DFT results

Within r²SCAN, tetragonal Lu2ScAlO6 (I4/m) (at 9 GPa) is found to have a volume of 10 Å³/atom.